DFT results

## am-HfO2 with 6.7 F per nm² of surface, reaction Hf* + 4 F* + 2 SiH4(g) → Hf vacancy + HfH2F2(g) + 2 SiH3F(g) at a top Hf atom (originally bonded to 5 F and 1 O), 1.19 nm² surface cell
ωB97M-V//r²SCAN+rVV10 results
remark: r2SCAN+rVV10 missed its lab check on which materials etch; one patch of a glass that a learned potential made; the surface is metastable, as it has a lower form
overall ΔE per removed atom: 6.48 eV

## rutile TiO2 (space group P42/mnm), Al on Ti's site, charge -1, atom: Ti with 6 O at 1.92 to 2.06 Å, 3.5 Å from the defect
HSE06 ΔSCF on r²SCAN geometries results
remark: such values missed their lab check, which had only other elements
Ti 2p XPS chemical shift relative to the defect-free host: -0.05 eV

## hydroxylated monoclinic ZrO2(-111), with 4.5 bridging OH per nm², reaction C4H9S* + H* → BuSH at a full inhibitor layer of butanethiol (bound by BuSH + OH* → C4H9S* + H2O; 3.0 per nm²), 1.33 nm² cell
r²SCAN+rVV10 results
Bader partial charge on the reacting O atom in the transition-state structure: -1.24 e
Bader partial charge on the reacting H atom in the transition-state structure: 0.31 e
Bader partial charge on the reacting S atom in the transition-state structure: -0.40 e

## InGaZnO4 (amorphous, low density, 5.53 g/cm³), O atom (bonded to 1 In, 1 Ga and 1 Zn; 3.77 Å from the defect) at interstitial H (charge -1; as a hydroxyl; nearest metals Zn at 2.4 Å, Ga at 2.4 Å, Ga at 2.5 Å, Ga at 2.6 Å and In at 2.7 Å)
HSE06 on r²SCAN geometries results
remark: such values missed their lab check; a learned potential made the glass; metals trap two of the electrons, and in HSE06 such forms are almost never as stable as charge +1; includes a lasting rearrangement of the glass
¹⁷O quadrupole coupling constant (C_Q): 5.20 MHz

## cubic In2O3, Co_In, charge +1, spin 1/2, on the In site with 6 O at a mean 2.18 Å, about S6 symmetry, nucleus: In with 6 O at 2.11 to 2.22 Å, 3.82 Å from the atom with the most spin, mean of 6 alike
PBEsol on HSE06 geometries results
remark: the isotropic part lacks core polarization
¹¹⁵In isotropic hyperfine constant: 4.39 MHz
axial component of the ¹¹⁵In hyperfine tensor, (A∥ − a_iso)/2: 0.91 MHz

## single Pt atom on freestanding 1H-MoS2 monolayer with two adjacent S vacancies in the top S layer, binding site reached from above the sheet
r²SCAN+rVV10 results
remark: this method missed its lab check
height above the mid-plane of the sheet: 1.81 Å

## O-site F dopant in amorphous InGaZnO (In/Ga/Zn = 2/2/1), O site, originally CN = 3 with r(O–Ga) = 1.83, 1.87 Å and r(O–In) = 2.19 Å, EC − EF = 0, w.r.t. ½F2 and ½O2
DFT (r2SCAN) results
remark: a learned potential made the glass; not checked against measurements; one site in one model
E^f (q = +1): -0.86 eV

## a shorted capacitor of polar (Pca21) ZrO2 (001) between Ag(111) electrodes, 8 cation planes thick, fcc Ag strained to fit the film, abrupt single-domain model, polarization counted from cubic fluorite
PBEsol on r²SCAN+rVV10 geometries results
remark: not checked against measurements; the electrode is strained by up to 5.3%
out-of-plane electric field E_film (negative if opposed to the polarization P): -0.9 MV/cm

## pristine Cu(111), O atom (in C5MoO5; bonded to C; one of 5 alike) of the adsorbed product of the step Mo(CO)6 → Mo(CO)5* + CO*, surface concentration Γ = 1.14 nm⁻²
r²SCAN+rVV10 results
remark: the product may have lower forms
O–C bond length: 1.15 Å
z − z(top heavy atom of the adsorbate-free surface): 2.8 Å

## lone Cs atom on a substrate-free pristine 1T-HfSe2 single layer
HSE06+rVV10 on r²SCAN+rVV10 geometries results
remark: not checked against measurements; may not be converged
out-of-plane migration barrier through the layer from the landing site: 7.70 eV

## bare W(110) surface, reaction MeSO3H → CH3O3S* + H* (by C-H scission; MeSO3H = methanesulfonic acid), 1.13 nm² supercell
RPBE//r²SCAN+rVV10 results
remark: r2SCAN+rVV10 missed its lab check on barriers; a lower path may exist; a lower, reacted state exists
activation energy from the adsorbed state: 0.84 eV

## gas-phase dissociative electron attachment e⁻ + GaHMe2 → GaMe2 + H⁻
ωB97M-V//ωB97X-D3(BJ) results
remark: not checked against measurements
thermochemical reaction threshold ΔE(0 K): 2.66 eV

## electron-induced heterolytic cleavage SeO2(OH) → SeO(OH)⁺ + O⁻ in the gas phase
r²SCAN-D4//ωB97X-D3(BJ) results
remark: not checked against measurements
thermochemical reaction threshold ΔE(0 K): 10.35 eV

## bare Mo(110) surface, reaction EtOH → OEt* + H* (by O-H scission; EtOH = ethanol), A = 1.12 nm², P = 10 Pa
transition-state theory on optB88-vdW//r²SCAN+rVV10 results
remark: r2SCAN+rVV10 missed its lab check on sticking probabilities
log10(r_net / s⁻¹) per site at 150 °C, competing reactions neglected: 4.6
log10(r_net / s⁻¹) per site at 250 °C, competing reactions neglected: 4.5
log10(r_net / s⁻¹) per site at 350 °C, competing reactions neglected: 4.5
log10(r_net / s⁻¹) per site at 450 °C, competing reactions neglected: 4.5

## the reaction hfac* → CF3CCHC(CF3)O* + O* on Al-terminated θ-CuAl2(001), hfac: hexafluoroacetylacetonate
rev-vdW-DF2 results
remark: the surface itself rearranges
C–O distance in the transition state, breaking bond: 1.89 Å
transition-state imaginary-mode wavenumber with immobile slab atoms, sign dropped: 290 1/cm
q_Bader(ads) at the TS: -4.07 e
change in forward activation energy on including zero-point energy: -0.03 eV

## cubic BAs (space group F-43m), interstitial N
DFT (r2SCAN) results
r_min(N–B), charge state q = +1: 1.38 Å
r_min(N–B), charge state q = 0: 1.46 Å

## amorphous In-Ga-Zn-O (In:Ga:Zn = 2:1:1), O atom (bonded to 1 In, 1 Ga and 1 Zn; 3.50 Å from the defect) at interstitial H (charge +1; as a hydroxyl; nearest metals Zn at 2.4 Å, Ga at 2.5 Å, In at 2.6 Å, In at 2.7 Å and In at 2.7 Å)
LAK on r²SCAN geometries results
remark: such values missed their lab check; a learned potential made the glass
¹⁷O quadrupole coupling constant (C_Q): 2.70 MHz

## gas-phase dissociation ZnMe(iBu) → ZnMe + iBu
PBE0-D3(BJ)//ωB97X-D3(BJ) results
remark: not checked against measurements
D_0: 2.85 eV

## hydrogenated amorphous silicon carbonitride (SiCN:H) with 39% H (modelled as Si36N22C28H54), one NH3 molecule, at one cell's lowest site, centred 2.35 Å from the nearest atom of the undisturbed glass, closest contact N to H 2.24 Å, at rest
r²SCAN+rVV10 results
remark: the glass is a bond-switching model
net molecular charge (Bader): 0.01 e
maximum intramolecular bond length d_max: 1.021 Å
max. glass-atom displacement: 0.11 Å
glass strain energy: 0.02 eV

## InRh2La2 (space group P4/mbm)
DFT (r2SCAN) results
a: 7.677 Å
unit-cell parameter c: 3.971 Å

## aqueous conversion of [In(C4H4O6)(H2O)4]⁺ (octahedral, singlet, ligand bound by 1 alcohol O and 1 carboxyl O, protonated at alcohol O and carboxyl O) to [In(C4H4O6)(H2O)3]⁺ (octahedral, singlet, ligand bound by 1 alcohol OH and 2 carboxyl O, protonated at alcohol O and coordinated alcohol O), balanced by liquid water; ligand, in any protonation state: L-tartrate
PBE0-D3(BJ)/SMD//B3LYP-D4 with no outer waters results
remark: not checked against measurements
standard Gibbs energy difference (products − reactants) at 25 °C: -0.5 kJ/mol

## diamond-cubic Ge, P_Ge-N_Ge, experimental lattice constants, q = 0
DFT (r2SCAN) results
average Bader charge of 3 Ge atoms 2.6 Å from the defect center: 0.52 e
average Bader charge of 3 Ge atoms 3.3 Å from the defect center: 0.17 e
average Bader charge of 5 Ge atoms 3.9 Å from the defect center: -0.01 e
average Bader charge of 3 Ge atoms 4.8 Å from the defect center: -0.01 e

## surface reaction CH2CHCHCH2(ads) + O(ads) → CH2CHCCH2(ads) + OH(ads) on Ir(111)
optB88-vdW//rev-vdW-DF2 results
remark: the same calculation in rev-vdW-DF2 missed its lab check; a lower path, on which other bonds change too, may exist
ΔE‡ from the separately adsorbed reactants: 1.65 eV

## (100) slab in vacuum with 6 cation layers cleaved from bulk θ-Al2O3 (space group C2/m), indexed on a 11.8 × 2.9 × 5.6 Å cell, 2×1 cell, with 2 × (O replaced by 2 F) on each face per 33 Å² cell
r²SCAN+rVV10 results
remark: not checked against measurements
cation Bader charge averaged over cation layer 1 on both sides (layer 1 = outermost): 2.52 e
cation Bader charge averaged over cation layer 2 on both sides (layer 1 = outermost): 2.50 e
cation Bader charge averaged over cation layer 3 on both sides (layer 1 = outermost): 2.50 e

## the gas-phase ligand exchange MoOF4 + SiH3N(CH3)2 → MoO(N(CH3)2)F3 + SiH3F
ωB97X-D3(BJ) results
length of the newly formed Mo–N bond in the first product: 1.87 Å
Mayer bond order of the first product's new molybdenum–nitrogen bond: 1.21
q_Hirshfeld(Mo) in product 1: 0.99 e
interatomic distance R(Si-F) of the newly created bond in the second product: 1.61 Å
Si-F Mayer BO (bond formed, product 2): 1.06
Si Hirshfeld charge (product 2): 0.43 e

## Ru (space group Fm-3m), (111) coherent twin boundary, normal strain of +3% across the plane (positive = tensile), σ⊥ held at the resulting value and its work included
DFT (r2SCAN) results
remark: rough
dilatation normal to the fault plane: -0.04 Å

## isolated neutral Ni–Hf atom pair, collision treated classically, repulsive wall only, lowest state found, as a function of relative translational energy
scalar-relativistic LDA results
remark: not checked against measurements
momentum-transport cross section for collisions at 100 eV: 3.88 Å²
momentum-transport cross section for collisions at 300 eV: 2.59 Å²
momentum-transport cross section for collisions at 1000 eV: 1.54 Å²
momentum-transport cross section for collisions at 3000 eV: 0.865 Å²

## 3C-SiC, H_C, q = +3, defect density 1×10²⁰ cm⁻³, without phonon-carrier scattering
r²SCAN + T-matrix and Boltzmann transport results
remark: this method missed its lab check on dopants that give free carriers; rough, as an atom is too loosely held to be harmonic
average defect scattering rate of 2 THz phonons from mass contrast alone: 0.0096 ns⁻¹
average defect scattering rate of 3 THz phonons from mass contrast alone: 0.049 ns⁻¹
average defect scattering rate of 4 THz phonons from mass contrast alone: 0.15 ns⁻¹
average defect scattering rate of 6 THz phonons from mass contrast alone: 0.77 ns⁻¹
average defect scattering rate of 8 THz phonons from mass contrast alone: 2.8 ns⁻¹
average defect scattering rate of 12 THz phonons from mass contrast alone: 6.0 ns⁻¹

## isolated neutral Se–Hf atom pair, lowest-energy electronic solution found, vs. two non-interacting atoms
scalar-relativistic Hartree-Fock results
remark: not checked against measurements
interatomic potential energy U(r) at r = 0.8 Å: 497.8 eV
interatomic potential energy U(r) at r = 0.9 Å: 308.4 eV

## clean RuAl(110) surface, O atom (in O3Ru; bonded to Ru, and to 2 Al and Ru of the surface) of reacted RuO4 (split into O2Ru (on Al and Ru) and 2 × O (on Al and Ru)), surface concentration Γ = 1.00 nm⁻²
r²SCAN+rVV10 results
remark: other products may be lower
O–Ru bond length: 2.28 Å
closest O–Al contact distance to the surface: 1.85 Å
d_max(O–Al_surf): 1.86 Å
adsorbate–substrate bond distance d(O–Ru): 2.27 Å
z − z(top heavy atom of the adsorbate-free surface): 1.2 Å

## the reaction C2H4* → CH2CH* + H* on Al/Ni-terminated NiAl(110) precovered with 6.4 Al(CH3) per nm², 0.94 nm² cell
RPBE//rev-vdW-DF2 results
remark: the layer rearranges into a higher form than its reference, and a lower one may exist; only an estimate, as no saddle converged; it binds differently on the clean surface
transition-state energy relative to that on the clean surface, both referenced to the gas phase: 1.21 eV

## α-AlF3 (01-12) surface with one additional AlF3 unit on it, reaction AlH2* + F* + SiH4(g) → AlH3* + SiH3F(g) at the added Al atom (originally bonded to 5 F), 1.92 nm² surface cell
rev-vdW-DF2//r²SCAN+rVV10 results
remark: not checked against measurements; a state may be metastable
ΔE of ligand uptake: 1.10 eV